Relaxed structures from a DFT study of interstitial Li at the C core of the basal 90° Shockley partial in SiC (P63mc)

They can include metastable forms and reference structures, such as a clean host or a free molecule. Learned potentials proposed many of the starting structures, and made any amorphous part.

The defect in the dipole's cell (C448LiSi448, charge -1), relaxed in r2SCAN:
897
Lattice="19.5527 -20.1928 -1.5565 17.7566 20.1928 1.5522 0 0 12.3107" pbc="T T T"
Si 9.001 -2.375 -0.132
C 17.565 -17.969 -0.021
Si 19.354 -17.344 -0.019
C 19.441 -15.451 -0.017
Si 15.929 -14.799 -0.015
Si 21.229 -14.822 -0.018
C 15.963 -12.911 -0.012
C 21.274 -12.92 -0.016
Si 14.2 -12.28 -0.011
Si 19.504 -12.29 -0.014
Si 24.84 -12.305 -0.018
C 14.203 -10.41 -0.009
C 19.518 -10.4 -0.011
C 24.859 -10.395 -0.012
Si 12.428 -9.796 -0.009
Si 17.74 -9.772 -0.01
Si 23.079 -9.755 -0.011
Si 28.427 -9.764 -0.012
C 12.418 -7.929 -0.012
C 17.726 -7.884 -0.008
C 23.077 -7.846 -0.008
C 28.441 -7.835 -0.006
Si 8.884 -7.332 -0.017
Si 14.18 -7.296 -0.009
Si 19.494 -7.247 -0.008
Si 24.858 -7.199 -0.006
Si 30.233 -7.212 -0.015
C 8.892 -5.477 -0.033
C 14.15 -5.43 -0.009
C 19.45 -5.361 -0.007
C 24.834 -5.288 -0.001
C 30.261 -5.294 -0.02
Si 10.662 -4.886 0
Si 5.418 -4.785 -0.017
Si 15.89 -4.763 -0.002
Si 21.212 -4.711 -0.007
Si 32.081 -4.696 -0.013
Si 26.622 -4.621 0.033
C 10.677 -3.066 0.025
C 5.497 -2.899 -0.016
C 15.806 -2.876 0.001
C 21.107 -2.817 -0.011
C 32.162 -2.789 -0.02
Si 14.014 -2.274 0.014
Si 3.779 -2.227 -0.01
Si 19.291 -2.207 -0.007
Si 24.649 -2.118 0.014
Si 30.374 -2.112 -0.03
C 13.824 -0.389 0.016
C 3.941 -0.33 -0.001
C 19.104 -0.32 -0.014
C 35.995 -0.308 -0.015
C 26.569 -2.687 0.092
Si 11.942 0.166 0.108
Si 27.168 0.537 0.373
Si 8.574 0.204 1.284
Si 25.08 0.535 1.407
C 8.764 2.108 1.439
C 20.212 -17.98 1.523
Si 22.018 -17.358 1.523
C 22.101 -15.462 1.522
C 16.795 -15.437 1.523
Si 18.572 -14.81 1.521
Si 23.901 -14.843 1.52
C 13.319 -12.887 1.529
C 18.615 -12.916 1.524
C 23.941 -12.933 1.523
Si 16.85 -12.286 1.526
Si 22.168 -12.293 1.524
C 11.546 -10.414 1.532
C 16.858 -10.406 1.528
C 22.186 -10.394 1.527
C 27.533 -10.408 1.527
Si 9.771 -9.803 1.53
Si 15.083 -9.784 1.531
Si 20.404 -9.764 1.529
Si 25.755 -9.753 1.527
C 9.768 -7.94 1.522
C 15.069 -7.905 1.532
C 20.394 -7.867 1.532
C 25.761 -7.832 1.532
Si 11.54 -7.334 1.534
Si 16.831 -7.268 1.532
Si 22.168 -7.228 1.532
Si 27.548 -7.19 1.537
C 11.534 -5.486 1.539
C 6.279 -5.42 1.518
C 16.792 -5.392 1.533
C 22.127 -5.335 1.534
C 27.559 -5.271 1.548
Si 8.054 -4.814 1.497
Si 13.278 -4.815 1.539
Si 18.544 -4.74 1.534
Si 23.898 -4.678 1.536
Si 29.385 -4.66 1.533
C 13.244 -2.962 1.549
C 2.889 -2.86 1.53
C 8.123 -2.925 1.453
C 18.452 -2.852 1.534
C 23.787 -2.784 1.538
C 29.455 -2.763 1.532
Si 16.655 -2.252 1.545
Si 6.418 -2.248 1.49
Si 21.951 -2.179 1.536
Si 33.114 -2.179 1.523
C 6.653 -0.363 1.458
C 16.519 -0.366 1.524
C 1.321 -0.315 1.538
C 21.709 -0.297 1.534
C 33.351 -0.286 1.496
Si 3.123 0.31 1.538
Si 19.909 0.32 1.543
Si 35.15 0.332 1.517
Si 29.921 0.391 1.523
C 3.32 2.203 1.534
C 19.722 2.213 1.548
Si 10.618 2.691 1.522
Si 5.14 2.815 1.523
Si 21.463 2.862 1.544
Si 31.848 2.89 1.541
C 10.624 4.623 1.537
C 5.221 4.713 1.531
C 21.388 4.748 1.55
C 31.912 4.775 1.541
Si 7.029 5.318 1.518
Si 12.421 5.272 1.545
Si 17.819 5.339 1.55
Si 28.418 5.457 1.549
C 7.062 7.237 1.534
C 12.42 7.198 1.548
C 17.784 7.239 1.548
C 28.419 7.321 1.546
Si 10.638 7.843 1.544
Si 15.997 7.852 1.549
Si 21.335 7.889 1.549
C 10.65 9.765 1.546
C 15.999 9.752 1.548
C 21.327 9.769 1.547
C 26.64 9.779 1.545
Si 14.222 10.389 1.548
Si 19.555 10.396 1.546
Si 24.866 10.394 1.546
C 14.249 12.299 1.548
C 19.574 12.289 1.545
C 24.868 12.263 1.541
Si 16.039 12.923 1.547
Si 21.351 12.909 1.542
C 16.095 14.818 1.546
C 21.396 14.792 1.541
Si 17.892 15.448 1.545
C 18 17.345 1.546
Si 16.251 17.99 1.545
Si 11.495 -2.341 1.562
Si 27.663 -2.096 1.608
C 11.392 -0.551 1.632
Si 14.733 0.179 1.563
C 14.346 2.117 1.578
C 30.075 2.285 1.557
C 24.905 2.386 1.554
Si 16.126 2.787 1.563
Si 26.656 2.992 1.603
C 16.044 4.686 1.552
C 26.657 4.847 1.576
Si 23.138 5.405 1.555
C 23.112 7.285 1.551
Si 26.645 7.919 1.552
C 28.153 -0.242 1.738
Li 12.716 0.724 2.261
C 9.036 -0.425 2.938
C 8.9 -5.467 3.039
C 5.529 -2.878 3.044
Si 8.97 -2.313 3.003
Si 24.689 -2.121 3.047
C 30.814 -0.253 3.013
C 24.418 -0.238 3.004
Si 5.823 0.273 3.041
Si 32.556 0.356 3.048
Si 7.868 2.75 3.019
C 17.56 -17.968 3.058
Si 19.349 -17.341 3.058
C 19.437 -15.449 3.06
Si 15.939 -14.786 3.063
Si 21.225 -14.82 3.059
C 15.97 -12.903 3.066
C 21.272 -12.919 3.062
Si 14.202 -12.282 3.069
Si 19.502 -12.29 3.064
Si 24.842 -12.305 3.061
C 14.205 -10.413 3.071
C 19.517 -10.4 3.068
C 24.86 -10.395 3.066
Si 12.431 -9.8 3.071
Si 17.739 -9.773 3.07
Si 23.079 -9.755 3.067
Si 28.427 -9.762 3.068
C 12.425 -7.938 3.071
C 17.724 -7.884 3.073
C 23.077 -7.846 3.07
C 28.44 -7.833 3.076
Si 8.89 -7.327 3.055
Si 14.182 -7.295 3.075
Si 19.492 -7.248 3.073
Si 24.858 -7.2 3.07
Si 30.233 -7.211 3.077
C 14.158 -5.429 3.081
C 19.447 -5.362 3.076
C 24.836 -5.291 3.072
C 30.263 -5.294 3.084
Si 10.661 -4.855 3.07
Si 5.431 -4.773 3.054
Si 15.903 -4.769 3.079
Si 21.208 -4.713 3.074
Si 32.088 -4.703 3.073
Si 26.624 -4.623 3.077
C 10.667 -3.003 3.091
C 15.834 -2.903 3.086
C 21.099 -2.822 3.075
C 32.181 -2.808 3.075
C 26.577 -2.691 3.08
Si 14.053 -2.257 3.083
Si 3.802 -2.225 3.059
Si 19.283 -2.21 3.081
Si 30.412 -2.116 3.068
C 14.007 -0.455 3.095
C 3.999 -0.33 3.06
C 19.077 -0.326 3.08
C 35.989 -0.305 3.067
Si 0.489 0.321 3.08
Si 17.275 0.285 3.1
Si 22.561 0.357 3.053
C 11.458 2.044 3.109
C 6.027 2.164 3.056
C 17.062 2.183 3.091
C 22.351 2.245 3.085
C 32.7 2.251 3.073
C 27.519 2.375 3.149
Si 13.403 2.741 3.141
Si 18.814 2.83 3.085
Si 24.065 2.93 3.104
Si 34.473 2.867 3.07
Si 29.269 2.997 3.092
C 13.326 4.639 3.094
C 7.919 4.662 3.052
C 18.729 4.721 3.086
C 24.023 4.802 3.104
C 29.291 4.848 3.083
Si 9.727 5.273 3.078
Si 15.128 5.302 3.091
Si 20.489 5.37 3.087
Si 25.775 5.447 3.11
Si 31.061 5.433 3.081
C 9.741 7.205 3.083
C 15.101 7.214 3.087
C 20.454 7.261 3.086
C 25.763 7.313 3.095
Si 13.315 7.84 3.086
Si 7.964 7.864 3.077
Si 18.673 7.872 3.085
Si 23.988 7.909 3.09
Si 29.304 7.917 3.085
C 13.323 9.752 3.086
C 18.668 9.762 3.085
C 23.982 9.777 3.084
Si 11.547 10.41 3.085
Si 16.893 10.391 3.085
Si 22.212 10.401 3.084
C 11.566 12.336 3.087
C 16.919 12.292 3.084
C 22.225 12.286 3.081
Si 13.365 12.943 3.085
Si 18.701 12.919 3.083
Si 24.002 12.895 3.077
C 13.411 14.844 3.084
C 18.757 14.809 3.083
Si 20.544 15.439 3.08
Si 15.222 15.461 3.084
C 15.325 17.36 3.083
Si 18.908 17.981 3.085
Si 10.794 0.111 3.185
Si 27.871 0.563 3.442
C 8.098 -2.978 4.531
Si 8.353 0.229 4.491
Si 29.964 0.537 4.47
C 20.211 -17.979 4.593
Si 22.015 -17.356 4.595
C 22.1 -15.46 4.595
C 16.792 -15.439 4.601
Si 18.57 -14.811 4.6
Si 23.899 -14.842 4.594
C 13.316 -12.894 4.608
C 18.614 -12.916 4.603
C 23.94 -12.931 4.597
Si 16.849 -12.286 4.606
Si 22.167 -12.292 4.6
C 11.547 -10.414 4.61
C 16.857 -10.405 4.609
C 22.186 -10.393 4.605
C 27.532 -10.406 4.605
Si 9.772 -9.805 4.605
Si 15.083 -9.782 4.611
Si 20.405 -9.763 4.607
Si 25.755 -9.751 4.605
C 9.77 -7.944 4.594
C 15.069 -7.904 4.616
C 20.396 -7.865 4.611
C 25.76 -7.829 4.61
Si 11.539 -7.332 4.605
Si 16.83 -7.267 4.616
Si 22.171 -7.224 4.61
Si 27.544 -7.18 4.615
C 11.529 -5.479 4.609
C 6.271 -5.435 4.593
C 16.79 -5.39 4.623
C 22.133 -5.329 4.612
C 27.537 -5.246 4.627
Si 8.045 -4.844 4.572
Si 13.266 -4.799 4.614
Si 18.539 -4.735 4.618
Si 23.909 -4.67 4.61
Si 29.34 -4.609 4.609
C 2.901 -2.854 4.603
C 13.214 -2.918 4.624
C 18.44 -2.846 4.623
C 23.82 -2.768 4.602
C 29.338 -2.635 4.604
Si 6.408 -2.272 4.592
Si 16.64 -2.229 4.624
Si 21.962 -2.176 4.608
Si 33.125 -2.18 4.605
C 6.586 -0.376 4.631
C 1.361 -0.315 4.618
C 21.709 -0.296 4.585
C 33.352 -0.287 4.602
Si 14.627 0.242 4.609
Si 3.19 0.303 4.628
Si 19.906 0.32 4.611
Si 35.148 0.334 4.608
Si 25.121 0.386 4.603
C 8.736 2.111 4.573
C 3.345 2.195 4.62
C 14.38 2.155 4.644
C 19.717 2.214 4.623
C 24.953 2.284 4.635
C 30.132 2.388 4.62
Si 10.62 2.696 4.643
Si 5.172 2.791 4.621
Si 16.145 2.8 4.631
Si 21.456 2.862 4.621
Si 31.882 2.933 4.614
C 10.623 4.627 4.632
C 5.233 4.697 4.616
C 16.055 4.697 4.627
C 21.385 4.75 4.625
C 31.931 4.804 4.617
Si 7.039 5.308 4.607
Si 12.423 5.282 4.636
Si 17.825 5.345 4.624
Si 23.132 5.418 4.63
Si 28.418 5.447 4.632
C 7.065 7.232 4.615
C 12.42 7.204 4.627
C 17.788 7.243 4.624
C 23.108 7.293 4.627
C 28.419 7.314 4.626
Si 10.639 7.848 4.622
Si 16 7.855 4.624
Si 21.333 7.893 4.624
Si 26.646 7.918 4.63
C 10.65 9.768 4.623
C 16 9.754 4.622
C 21.326 9.772 4.622
C 26.64 9.777 4.622
Si 14.223 10.393 4.623
Si 19.556 10.399 4.622
Si 24.868 10.396 4.621
C 14.249 12.303 4.623
C 19.577 12.292 4.621
C 24.872 12.268 4.615
Si 16.039 12.924 4.622
Si 21.355 12.914 4.619
C 16.096 14.82 4.622
C 21.405 14.8 4.616
Si 17.894 15.45 4.621
C 18.002 17.348 4.623
Si 16.25 17.991 4.623
Si 11.443 -2.374 4.662
Si 27.383 -2.066 4.675
C 16.468 -0.344 4.657
Si 26.662 2.973 4.677
C 26.655 4.834 4.651
C 26.896 -0.234 4.801
C 10.911 -0.568 4.967
C 9.434 -0.571 5.729
C 17.562 -17.969 6.131
Si 19.349 -17.342 6.131
C 19.438 -15.45 6.136
Si 15.929 -14.799 6.141
Si 21.224 -14.82 6.134
C 15.963 -12.911 6.143
C 21.272 -12.918 6.138
Si 14.2 -12.28 6.146
Si 19.502 -12.289 6.141
Si 24.84 -12.302 6.136
C 14.202 -10.41 6.148
C 19.517 -10.399 6.145
C 24.859 -10.393 6.142
Si 12.428 -9.796 6.15
Si 17.74 -9.771 6.148
Si 23.079 -9.754 6.144
Si 28.428 -9.761 6.144
C 23.077 -7.845 6.148
C 28.441 -7.832 6.149
Si 8.887 -7.348 6.13
Si 24.858 -7.198 6.149
Si 30.234 -7.21 6.141
C 8.897 -5.501 6.111
C 30.261 -5.293 6.135
Si 5.42 -4.798 6.131
Si 32.081 -4.695 6.142
C 5.505 -2.91 6.123
C 32.161 -2.789 6.135
Si 8.977 -2.395 6.05
Si 3.798 -2.232 6.149
Si 30.374 -2.112 6.125
C 24.241 -0.263 6.107
C 36.003 -0.307 6.136
C 30.634 -0.22 6.076
Si 0.492 0.321 6.145
Si 22.498 0.349 6.134
Si 32.486 0.367 6.119
Si 7.92 2.743 6.139
C 12.418 -7.928 6.151
C 17.726 -7.883 6.153
Si 14.177 -7.287 6.152
Si 19.493 -7.245 6.151
C 14.143 -5.414 6.159
C 19.448 -5.358 6.155
C 24.834 -5.287 6.155
Si 10.659 -4.893 6.157
Si 15.886 -4.755 6.157
Si 21.21 -4.709 6.152
Si 26.622 -4.62 6.188
C 10.664 -3.068 6.184
C 15.793 -2.867 6.165
C 21.103 -2.815 6.151
C 26.569 -2.686 6.248
Si 14.004 -2.258 6.166
Si 19.283 -2.203 6.158
Si 24.649 -2.117 6.17
C 13.787 -0.374 6.173
C 4.044 -0.338 6.199
C 19.086 -0.317 6.168
Si 11.983 0.223 6.238
Si 5.915 0.252 6.24
Si 17.268 0.299 6.181
C 11.666 2.123 6.162
C 6.067 2.151 6.179
C 17.064 2.195 6.174
C 22.343 2.245 6.156
C 32.686 2.252 6.151
C 27.509 2.355 6.228
Si 13.449 2.776 6.171
Si 18.818 2.834 6.165
Si 24.06 2.935 6.157
Si 29.261 2.946 6.175
Si 34.467 2.865 6.15
C 7.931 4.662 6.15
C 13.366 4.677 6.168
C 18.732 4.725 6.164
C 24.021 4.804 6.162
C 29.285 4.818 6.169
Si 9.737 5.288 6.166
Si 15.144 5.324 6.165
Si 20.491 5.371 6.164
Si 25.775 5.445 6.183
Si 31.055 5.422 6.159
C 9.744 7.214 6.163
C 15.113 7.229 6.164
C 20.456 7.262 6.163
C 25.763 7.312 6.171
Si 13.323 7.848 6.163
Si 7.965 7.868 6.156
Si 18.674 7.874 6.163
Si 23.988 7.908 6.166
Si 29.304 7.918 6.163
C 13.327 9.756 6.162
C 18.668 9.763 6.161
C 23.981 9.776 6.16
Si 11.55 10.408 6.163
Si 16.893 10.392 6.162
Si 22.21 10.399 6.16
C 11.572 12.326 6.165
C 16.918 12.293 6.161
C 22.222 12.281 6.157
Si 13.368 12.941 6.165
Si 18.702 12.919 6.16
Si 23.997 12.887 6.153
C 13.418 14.841 6.166
C 18.759 14.811 6.158
Si 20.548 15.441 6.155
Si 15.225 15.46 6.162
C 15.332 17.359 6.162
Si 18.918 17.982 6.16
Si 27.169 0.538 6.527
Si 9.417 0.2 7.461
Si 8.034 -4.882 7.636
C 8.067 -3.042 7.567
C 33.35 -0.286 7.648
Si 25.083 0.536 7.561
C 8.947 2.102 7.612
C 20.203 -17.98 7.67
Si 22.005 -17.354 7.668
C 22.095 -15.458 7.672
C 16.795 -15.437 7.678
Si 18.571 -14.81 7.676
Si 23.893 -14.836 7.666
C 13.319 -12.888 7.685
C 18.614 -12.916 7.679
C 23.937 -12.928 7.673
Si 16.849 -12.286 7.681
Si 22.165 -12.291 7.677
C 11.545 -10.415 7.688
C 16.857 -10.405 7.685
C 22.185 -10.392 7.682
C 27.534 -10.405 7.682
Si 9.77 -9.805 7.686
Si 15.082 -9.781 7.687
Si 20.404 -9.763 7.684
Si 25.755 -9.752 7.682
C 9.766 -7.942 7.678
C 15.068 -7.901 7.689
C 20.395 -7.866 7.688
C 25.762 -7.831 7.687
Si 11.535 -7.329 7.694
Si 16.828 -7.262 7.69
Si 22.169 -7.227 7.687
Si 27.549 -7.19 7.692
C 6.257 -5.453 7.673
C 11.52 -5.473 7.704
C 16.784 -5.379 7.695
C 22.127 -5.334 7.69
C 27.559 -5.27 7.704
Si 13.252 -4.79 7.697
Si 18.535 -4.731 7.692
Si 23.898 -4.677 7.692
Si 29.386 -4.66 7.688
C 2.888 -2.868 7.68
C 13.182 -2.903 7.711
C 18.427 -2.839 7.696
C 23.787 -2.783 7.694
C 29.455 -2.763 7.687
Si 6.377 -2.353 7.681
Si 11.409 -2.31 7.714
Si 16.62 -2.224 7.703
Si 21.951 -2.177 7.692
Si 33.114 -2.179 7.676
C 1.326 -0.317 7.685
C 16.402 -0.339 7.719
C 21.711 -0.294 7.692
Si 3.131 0.307 7.692
Si 14.568 0.272 7.735
Si 19.911 0.325 7.703
Si 35.148 0.332 7.665
Si 29.92 0.391 7.678
C 3.324 2.2 7.689
C 14.371 2.169 7.722
C 19.724 2.218 7.704
C 30.074 2.285 7.712
C 24.906 2.387 7.709
Si 5.151 2.806 7.688
Si 10.737 2.753 7.699
Si 16.144 2.809 7.711
Si 21.464 2.865 7.7
Si 31.848 2.89 7.696
C 5.224 4.708 7.687
C 10.671 4.66 7.703
C 16.056 4.704 7.706
C 21.389 4.75 7.704
C 26.657 4.847 7.731
C 31.911 4.775 7.697
Si 7.033 5.319 7.678
Si 12.455 5.306 7.708
Si 17.826 5.348 7.703
Si 23.139 5.406 7.709
Si 28.418 5.457 7.705
C 7.062 7.239 7.691
C 12.432 7.22 7.704
C 17.79 7.246 7.702
C 23.113 7.286 7.706
C 28.419 7.321 7.701
Si 10.644 7.85 7.703
Si 16.003 7.86 7.703
Si 21.335 7.889 7.702
Si 26.645 7.919 7.707
C 10.652 9.77 7.702
C 16.001 9.757 7.702
C 21.326 9.768 7.699
C 26.64 9.779 7.7
Si 14.224 10.393 7.703
Si 19.555 10.396 7.7
Si 24.865 10.391 7.698
C 14.25 12.301 7.703
C 19.573 12.288 7.699
C 24.866 12.259 7.692
Si 16.04 12.923 7.701
Si 21.35 12.906 7.696
C 16.097 14.819 7.7
C 21.396 14.789 7.693
Si 17.895 15.448 7.698
C 18.005 17.345 7.697
Si 16.255 17.99 7.697
Si 27.663 -2.096 7.763
C 11.183 -0.415 7.803
Si 26.656 2.992 7.758
C 6.742 -0.516 7.885
C 28.153 -0.242 7.893
C 8.265 -0.532 8.681
Si 8.808 -2.36 9.105
Si 7.916 2.723 9.147
C 17.559 -17.969 9.213
Si 19.347 -17.343 9.212
C 19.437 -15.45 9.215
Si 15.94 -14.786 9.219
Si 21.224 -14.819 9.212
C 15.97 -12.903 9.221
C 21.271 -12.918 9.216
Si 14.202 -12.282 9.224
Si 19.502 -12.289 9.219
Si 24.84 -12.304 9.212
C 14.204 -10.412 9.226
C 19.516 -10.4 9.223
C 24.86 -10.394 9.22
Si 12.43 -9.799 9.226
Si 17.739 -9.772 9.224
Si 23.079 -9.755 9.222
Si 28.428 -9.762 9.224
C 12.422 -7.934 9.226
C 17.725 -7.882 9.227
C 23.078 -7.846 9.225
C 28.441 -7.833 9.232
Si 8.885 -7.336 9.215
Si 14.178 -7.289 9.227
Si 19.492 -7.246 9.227
Si 24.859 -7.2 9.226
Si 30.234 -7.211 9.233
C 8.883 -5.481 9.198
C 14.143 -5.415 9.23
C 19.446 -5.358 9.229
C 24.837 -5.291 9.227
C 30.263 -5.294 9.24
Si 5.411 -4.811 9.221
Si 10.626 -4.834 9.223
Si 15.883 -4.753 9.234
Si 21.207 -4.711 9.228
Si 32.088 -4.703 9.228
Si 26.625 -4.623 9.233
C 5.49 -2.934 9.223
C 10.578 -2.944 9.237
C 15.784 -2.862 9.242
C 21.095 -2.819 9.228
C 32.181 -2.808 9.23
C 26.578 -2.691 9.235
Si 3.779 -2.243 9.22
Si 19.277 -2.204 9.232
Si 24.692 -2.121 9.201
Si 30.412 -2.116 9.223
C 3.941 -0.343 9.229
C 19.064 -0.319 9.229
C 30.814 -0.253 9.167
C 35.979 -0.306 9.214
C 24.423 -0.237 9.158
Si 0.473 0.321 9.222
Si 17.258 0.302 9.241
Si 22.568 0.36 9.206
Si 32.556 0.356 9.202
C 6.033 2.145 9.205
C 17.065 2.197 9.247
C 22.353 2.247 9.241
C 32.699 2.25 9.228
Si 18.818 2.838 9.241
Si 34.472 2.866 9.224
Si 29.269 2.996 9.248
C 7.929 4.65 9.194
C 13.363 4.671 9.249
C 18.732 4.727 9.242
C 29.292 4.848 9.239
Si 9.739 5.274 9.235
Si 15.143 5.323 9.247
Si 20.491 5.372 9.242
Si 31.062 5.432 9.236
C 9.744 7.206 9.239
C 15.112 7.23 9.243
C 20.456 7.262 9.241
Si 13.322 7.849 9.245
Si 7.966 7.867 9.231
Si 18.675 7.874 9.241
Si 23.988 7.908 9.245
Si 29.304 7.917 9.241
C 13.325 9.758 9.243
C 18.668 9.762 9.24
C 23.98 9.775 9.239
Si 11.548 10.413 9.242
Si 16.893 10.392 9.241
Si 22.208 10.394 9.239
C 11.567 12.338 9.243
C 16.917 12.292 9.24
C 22.216 12.273 9.236
Si 13.365 12.943 9.241
Si 18.699 12.916 9.238
Si 23.99 12.874 9.232
C 13.412 14.845 9.239
C 18.755 14.806 9.237
Si 20.542 15.431 9.233
Si 15.222 15.461 9.238
C 15.325 17.36 9.235
Si 18.909 17.978 9.235
Si 13.989 -2.254 9.255
C 13.717 -0.373 9.306
Si 5.737 0.25 9.254
C 11.647 2.117 9.274
C 27.519 2.375 9.304
Si 13.442 2.768 9.266
Si 24.066 2.931 9.259
C 24.024 4.803 9.259
Si 25.775 5.447 9.265
C 25.764 7.313 9.25
Si 11.829 0.217 9.388
Si 27.872 0.563 9.598
Si 8.284 0.205 10.487
Si 29.965 0.537 10.625
C 20.208 -17.98 10.749
Si 22.01 -17.354 10.747
C 22.099 -15.459 10.749
Si 23.897 -14.838 10.744
Si 8.025 -4.854 10.734
C 8.056 -2.996 10.699
C 21.714 -0.295 10.733
C 8.747 2.081 10.688
Si 5.145 2.811 10.745
Si 7.033 5.311 10.742
C 16.793 -15.44 10.757
Si 18.572 -14.812 10.756
C 13.315 -12.894 10.763
C 18.615 -12.917 10.758
C 23.94 -12.93 10.751
Si 16.85 -12.286 10.761
Si 22.167 -12.292 10.755
C 11.545 -10.414 10.764
C 16.858 -10.406 10.763
C 22.186 -10.393 10.76
C 27.532 -10.409 10.759
Si 9.77 -9.803 10.764
Si 15.083 -9.782 10.763
Si 20.405 -9.763 10.761
Si 25.755 -9.753 10.76
C 9.765 -7.939 10.756
C 15.069 -7.904 10.763
C 20.396 -7.865 10.764
C 25.76 -7.83 10.765
Si 11.533 -7.326 10.757
Si 16.829 -7.264 10.765
Si 22.172 -7.225 10.764
Si 27.544 -7.181 10.771
C 6.258 -5.451 10.758
C 11.516 -5.468 10.753
C 16.786 -5.383 10.767
C 22.134 -5.329 10.765
C 27.537 -5.247 10.783
Si 13.256 -4.804 10.771
Si 18.537 -4.733 10.768
Si 23.91 -4.671 10.764
Si 29.34 -4.609 10.765
C 2.883 -2.864 10.761
C 13.186 -2.924 10.779
C 18.433 -2.842 10.77
C 23.822 -2.768 10.755
C 29.339 -2.635 10.76
Si 11.408 -2.366 10.812
Si 6.368 -2.284 10.759
Si 16.631 -2.227 10.776
Si 21.964 -2.175 10.758
Si 33.125 -2.18 10.76
Si 27.384 -2.067 10.83
C 6.517 -0.386 10.795
C 1.313 -0.317 10.763
C 16.438 -0.341 10.776
C 33.351 -0.287 10.757
Si 3.112 0.307 10.768
Si 14.616 0.266 10.804
Si 19.915 0.323 10.752
Si 35.146 0.333 10.762
Si 25.123 0.386 10.758
C 3.32 2.2 10.758
C 14.386 2.165 10.799
C 19.718 2.217 10.777
C 24.954 2.285 10.791
C 30.133 2.387 10.776
Si 10.651 2.661 10.787
Si 16.149 2.809 10.789
Si 21.457 2.864 10.777
Si 31.882 2.932 10.77
Si 26.663 2.973 10.832
C 10.628 4.607 10.781
C 5.222 4.71 10.754
C 16.059 4.703 10.785
C 21.386 4.751 10.781
C 26.655 4.833 10.807
C 31.931 4.804 10.773
Si 12.43 5.275 10.785
Si 17.827 5.348 10.782
Si 23.133 5.418 10.786
Si 28.418 5.446 10.788
C 7.062 7.234 10.762
C 12.421 7.202 10.781
C 17.79 7.245 10.781
C 23.109 7.293 10.784
C 28.419 7.313 10.782
Si 10.64 7.846 10.778
Si 16.002 7.858 10.782
Si 21.332 7.891 10.781
Si 26.646 7.917 10.787
C 10.651 9.767 10.779
C 16.001 9.756 10.781
C 21.324 9.768 10.779
C 26.64 9.777 10.779
Si 14.223 10.393 10.781
Si 19.553 10.394 10.779
Si 24.866 10.391 10.778
C 14.248 12.303 10.78
C 19.57 12.285 10.778
C 24.866 12.26 10.772
Si 16.039 12.923 10.779
Si 21.346 12.901 10.775
C 16.094 14.819 10.777
C 21.389 14.781 10.773
Si 17.891 15.447 10.775
C 17.998 17.345 10.774
Si 16.247 17.99 10.775
C 10.981 -0.534 11.022
C 26.897 -0.235 10.957
C 9.366 -0.558 11.766
C 30.636 -0.22 12.232
Si 7.851 2.753 12.238
C 24.241 -0.263 12.262
Si 0.479 0.321 12.306
Si 5.745 0.286 12.307
Si 17.299 0.295 12.301
Si 22.497 0.348 12.287
Si 32.488 0.366 12.276
C 11.64 2.085 12.339
C 6.001 2.177 12.287
C 17.061 2.188 12.328
C 22.342 2.244 12.311
C 32.688 2.251 12.307
Si 13.429 2.753 12.332
Si 18.816 2.833 12.322
Si 24.06 2.934 12.313
Si 29.261 2.945 12.331
Si 34.469 2.863 12.307
C 7.912 4.665 12.28
C 13.355 4.659 12.326
C 18.73 4.723 12.322
C 24.021 4.804 12.318
C 29.285 4.817 12.325
Si 9.724 5.274 12.307
Si 15.136 5.314 12.322
Si 20.49 5.37 12.322
Si 25.775 5.444 12.339
Si 31.055 5.422 12.314
C 9.74 7.206 12.314
C 15.108 7.222 12.32
C 20.455 7.261 12.321
C 25.763 7.311 12.327
Si 13.318 7.839 12.32
Si 7.963 7.864 12.307
Si 18.673 7.871 12.321
Si 23.988 7.908 12.323
Si 29.304 7.918 12.318
C 13.325 9.75 12.319
C 18.667 9.76 12.32
C 23.981 9.775 12.318
Si 11.549 10.405 12.319
Si 16.892 10.39 12.32
Si 22.209 10.395 12.317
C 11.572 12.325 12.321
C 16.916 12.291 12.319
C 22.217 12.275 12.314
Si 13.367 12.94 12.321
Si 18.699 12.916 12.317
Si 23.992 12.877 12.313
C 13.417 14.841 12.322
C 18.753 14.807 12.315
Si 20.54 15.433 12.313
Si 15.225 15.46 12.318
C 15.331 17.359 12.317
Si 18.903 17.979 12.315
C 27.509 2.354 12.384
